{"compound": "Cd4BeTe5", "space_group": "I-4, no. 82", "method": "r²SCAN+rVV10", "mean atoms-in-molecules (AIM) charge on Cd [e]": 0.60, "mean atoms-in-molecules (AIM) charge on Be [e]": 1.55, "mean atoms-in-molecules (AIM) charge on Te [e]": -0.79}
{"compound": "A15 V3Sb", "space_group": "Pm-3n", "method": "r²SCAN", "CIELAB lightness L*": 83, "colour parameter a*": 1, "yellowness (b*)": 0.00, "metric chroma C*_ab": 1}
{"compound": "PbMgNpO6", "space_group": "P-31c, no. 163", "method": "r²SCAN", "zz component of the O electric-field-gradient tensor in its principal axis system [×10²¹ V/m²]": 7.95, "quadrupole asymmetry parameter for oxygen": 0.51, "O quadrupolar coupling magnitude [MHz]": 4.92, "highest nuclear quadrupole resonance frequency of oxygen [MHz]": 1.41}
{"compound": "Sr2AgAu3Bi4", "space_group": "P-4m2, no. 115", "method": "r²SCAN+rVV10", "minimum Au–Bi interatomic distance [Å]": 2.72, "minimum Ag–Bi interatomic distance [Å]": 2.88, "minimum Sr–Bi interatomic distance [Å]": 3.60}
{"compound": "Ta4NbW5", "space_group": "P4/mmm, no. 123", "method": "r²SCAN", "interband ε_2 at 0.5 eV": 22, "interband ε_2 at 0.75 eV": 20, "interband ε_2 at 1 eV": 21, "interband ε_2 at 1.25 eV": 21, "interband ε_2 at 1.5 eV": 22, "interband ε_2 at 2 eV": 15}
{"compound": "MgZn2-type EuMg2", "method": "r²SCAN", "Eu 5d partial density of states at the Fermi level per eV per Eu atom": 0.94, "Eu 4f partial density of states at the Fermi level per eV per Eu atom": 0.29}
{"compound": "Na4PbF6", "space_group": "Cmcm, no. 63", "method": "r²SCAN", "atomic volume [A^3/atom]": 13.5}
{"compound": "RhSn3", "space_group": "Cmce", "method": "r²SCAN", "interband ε_2 at 0.5 eV": 49, "interband ε_2 at 0.75 eV": 39, "interband ε_2 at 1 eV": 40, "interband ε_2 at 1.25 eV": 42, "interband ε_2 at 1.5 eV": 34, "interband ε_2 at 2 eV": 30}